Compound & Space group & Functional & Remark & Result \\
\hline
Hg2Zn2S3Se & R3m & HLE16 & - & hole mass (harmonic mean over directions) 0.459 m_e \\
KLiHgS2 & I-4m2 & r2SCAN meta-GGA & - & hole mass (harmonic mean over directions) 0.501 m_e \\
CuAgGa$_{4}$As$_{2}$S$_{4}$ & C222, No. 21 & r2SCAN+D4+SOC & - & hole mass (harmonic mean over directions) 0.244 m_e; energy of mixing from CuGa2AsS2 and AgGa2AsS2 in the I-4m2 structure 7.569 meV/atom \\
YSeF & P$\bar{6}$m2, No. 187 & DFT-LDA & - & hole mass (harmonic mean over directions) 0.425 m_e \\
Mg$_{2}$Hg$_{2}$Te$_{3}$Se & Cm, No. 8 & r2SCAN meta-GGA & - & hole mass (harmonic mean over directions) 0.281 m_e; highest zone-centre vibration of the computed cell 286.8 cm⁻¹; energy of mixing from MgHgSe2 and MgHgTe2 in the Cm structure -10.05 meV/atom \\
ordered GaP$_{0.8}$As$_{0.2}$ & I$\bar{4}$m2, No. 119 & DFT (PBEsol) & - & hole mass (harmonic mean over directions) 0.183 m_e; shear modulus (Hill average) 50.93 GPa; Young's modulus (Hill average) 126.5 GPa; elastic constant C11 158.6 GPa; elastic constant C12 28.63 GPa \\
YNbO$_{4}$ & Cmcm, No. 63 & DFT (PBEsol) & doubtful & hole mass (harmonic mean over directions) 2.139 m_e \\
Cs$_{2}$Li$_{2}$PtO$_{4}$ & C2/m, No. 12 & r2SCAN meta-GGA & - & hole mass (harmonic mean over directions) 2.647 m_e \\
ScGaAu$_{2}$O$_{6}$ & P2/m, No. 10 & DFT-LDA & - & hole mass (harmonic mean over directions) 2.285 m_e \\
AgAlSTe & Cc & r2SCAN meta-GGA & - & hole mass (harmonic mean over directions) 0.422 m_e \\
ordered In$_{0.4}$Al$_{0.6}$Sb & I$\bar{4}$m2, No. 119 & EV93 & - & hole mass (harmonic mean over directions) 0.150 m_e \\
Na$_{2}$GeBr$_{2}$Cl$_{2}$ & Cmmm, No. 65 & HISS & - & hole mass (harmonic mean over directions) 1.150 m_e; shear modulus (Hill average) 9.72 GPa; Young's modulus (Hill average) 24.46 GPa; highest zone-centre vibration of the computed cell 210.2 cm⁻¹; Poisson's ratio (Hill average) 0.259; longitudinal speed of sound in a polycrystal 3.133 km/s \\
Be2Zn2STe3 & P-4m2 & DFT (PBEsol) & - & hole mass (harmonic mean over directions) 0.271 m_e; shear modulus (Hill average) 31.67 GPa; Young's modulus (Hill average) 81.04 GPa; elastic constant C11 109.9 GPa; elastic constant C12 28.27 GPa \\
Na$_{2}$BaSiSe$_{4}$ & I$\bar{4}$2m, No. 121 & mBEEF & - & hole mass (harmonic mean over directions) 1.133 m_e \\
RbKNaTaSe$_{4}$ & I$\bar{4}$, No. 82 & r2SCAN+D3(BJ)-ATM & - & hole mass (harmonic mean over directions) 1.428 m_e; highest zone-centre vibration of the computed cell 275.7 cm⁻¹ \\
K$_{3}$H$_{2}$F & P$\bar{3}$m1, No. 164 & r2SCAN meta-GGA & doubtful & hole mass (harmonic mean over directions) 2.637 m_e \\